{"compound": "Co2NiSi6", "space_group": "I4/mmm", "system": "-1% biaxial strain in the (001) plane", "method": "PBEsol", "lattice strain perpendicular to the (001) planes [%]": 1.220}
{"compound": "layered perovskite MoSr2O4", "system": "biaxial ε∥ = -3%, (001) plane", "method": "PBEsol", "lattice strain perpendicular to the (001) planes [%]": 2.030}
{"compound": "Ni11Ge2Se4", "space_group": "P4mm", "system": "+2.4% biaxial strain in the (001) plane", "method": "rev-vdW-DF2", "lattice strain perpendicular to the (001) planes [%]": -2.506}
{"compound": "Pt2NCl", "space_group": "P-4m2", "system": "-0.8% biaxial strain in the (001) plane", "method": "PBEsol", "lattice strain perpendicular to the (001) planes [%]": 0.807}
{"compound": "SnPbO2", "space_group": "P4/nmm, tetragonal", "system": "biaxial ε∥ = -1.6%, (001) plane", "method": "PBE+D3(BJ)", "lattice strain perpendicular to the (001) planes [%]": 1.754}
{"compound": "ZrTiO4", "space_group": "I-4m2", "system": "+1.5% biaxial strain in the (001) plane", "method": "PBE", "lattice strain perpendicular to the (001) planes [%]": -1.876}
{"compound": "NbFePb2O6", "space_group": "P4/mmm, tetragonal", "system": "biaxial ε∥ = -1.6%, (001) plane", "method": "r2SCAN", "lattice strain perpendicular to the (001) planes [%]": 1.572}
{"compound": "GaIn4As2Sb3", "space_group": "R3m, rhombohedral", "system": "biaxial ε∥ = +1%, (001) plane", "method": "PBE", "lattice strain perpendicular to the (001) planes [%]": -0.519}
{"compound": "TiMoTe4", "space_group": "P4/mmm, tetragonal", "system": "biaxial ε∥ = +1.5%, (001) plane", "method": "PBEsol", "lattice strain perpendicular to the (001) planes [%]": -1.873}
{"compound": "CsPbI3", "space_group": "P4/mbm", "system": "-4.5% biaxial strain in the (001) plane", "method": "PBEsol", "lattice strain perpendicular to the (001) planes [%]": 2.023}
{"compound": "tetragonal TiPbO3", "system": "biaxial ε∥ = -0.5%, (001) plane", "method": "PBE", "lattice strain perpendicular to the (001) planes [%]": 1.021}
{"compound": "In2CdSe4", "space_group": "P-42m, tetragonal", "system": "biaxial ε∥ = +1%, (001) plane", "method": "r2SCAN", "lattice strain perpendicular to the (001) planes [%]": -1.159}
{"compound": "InSc3N4", "space_group": "I4/mmm, tetragonal", "system": "biaxial ε∥ = +2%, (001) plane", "method": "PBEsol", "lattice strain perpendicular to the (001) planes [%]": -1.288}
{"compound": "tetragonal GeO2", "system": "biaxial ε∥ = +1%, (001) plane", "method": "PBEsol", "lattice strain perpendicular to the (001) planes [%]": -0.600}
{"compound": "InScSe3", "space_group": "I-4m2, tetragonal", "system": "biaxial ε∥ = -1.5%, (001) plane", "method": "PBEsol", "lattice strain perpendicular to the (001) planes [%]": 0.773}
{"compound": "FeCdMg6O8", "space_group": "P4/mmm, tetragonal", "system": "biaxial ε∥ = +1%, (001) plane", "method": "PBE", "lattice strain perpendicular to the (001) planes [%]": -0.832}